Computed values

crystal; symmetry; functional; remark; energy of mixing from V3Rh5 and V3Pt5 in the Amm2 structure [meV/atom]
V3Rh2Pt3; Pm; BEEF-vdW; doubtful: it includes the strain energy of another functional's geometry; -30.71